Mn2InAl (P4/mmm) by HSE06 (remark: doubtful: the cells may differ in a second way, such as a distortion that only some of them made, so their differences needn't come from the stated change) → magnetic moment 1.7 Bohr magnetons per atom
Ni2Pt (P-3m1) by r2SCAN+SOC → magnetic moment 0.6 Bohr magnetons per atom
Y2PdMn3Ga4 (P-4m2) by r²SCAN → magnetic moment 1.1 Bohr magnetons per atom
W2V2STe7 (P3m1) by r2SCAN+rVV10 → magnetic moment 0.2 Bohr magnetons per atom
Sc2CuGeO5 (P3m1) by BEEF-vdW → magnetic moment 0.1 Bohr magnetons per atom
FeBi2 (I4/mcm), up-down-up-down spin configuration by r²SCAN → magnetic moment 0.0 Bohr magnetons per atom
MnFeRhGe (F-43m), (111)-plane biaxial strain: -0.8% by r²SCAN → magnetic moment 1.0 Bohr magnetons per atom
iron platinum (Pmma) by r²SCAN → magnetic moment 0.0 Bohr magnetons per atom [experimental value: FePt (L1_0, P4/mmm): saturation moment per atom 1.7 μB (approximate value, magnetometry)]
MnCo4Te6 (R-3) by HSE06 (remark: not the ground state) → magnetic moment 0.7 Bohr magnetons per atom
C5H10N2NiO8 (P-1), under 2 GPa by r2SCAN+rVV10 → magnetic moment 0.1 Bohr magnetons per atom
VFe2Sn3 (Cmmm) by r²SCAN → magnetic moment 1.0 Bohr magnetons per atom
PtCuF4 (C2/m), on the lattice of PtAgF4 by PBEsol → magnetic moment 0.2 Bohr magnetons per atom
dicobalt boride (I4/mcm), under 5 GPa by r²SCAN → magnetic moment 0.9 Bohr magnetons per atom [experimental value: Co2B (Al2Cu type, I4/mcm) at ambient pressure: saturation moment per atom 0.507 μB (bulk magnetic measurements)]
InFeRh4Al2 (P4/mmm) by N12 (remark: not the ground state) → magnetic moment 0.5 Bohr magnetons per atom
SbNiF6 (R-3), under 4.5 GPa by SCAN → magnetic moment 0.1 Bohr magnetons per atom
PbVS3 (Cmc2_1), magnetic ordering: ferromagnetic by PBEsol → magnetic moment 0.2 Bohr magnetons per atom
Ru2Pt2PdMn2Ni (C2/m) by LDA → magnetic moment 0.7 Bohr magnetons per atom
Hf2Ti2Mn3Ir (Pmmm), -0.8% biaxial strain in the (100) plane by PBEsol → magnetic moment 0.1 Bohr magnetons per atom
NaLi2MoF6 (R-3) by PBEsol → magnetic moment 0.3 Bohr magnetons per atom
PuRh2Si2 (I4/mmm), (100)-plane biaxial strain: +2% by PBEsol (remark: not the ground state) → magnetic moment 1.1 Bohr magnetons per atom
Rb6Fe2O5 (Cm) by PBEsol → magnetic moment 0.0 Bohr magnetons per atom
FeGe2 (I4/mcm), +1.5% shear strain between [110] and [001] by BEEF-vdW → magnetic moment 0.4 Bohr magnetons per atom
VHfTaS6 (R3) by r2SCAN+D3(BJ) → magnetic moment 0.2 Bohr magnetons per atom
UGa (P-6m2) by r²SCAN (remark: doubtful) → magnetic moment 1.0 Bohr magnetons per atom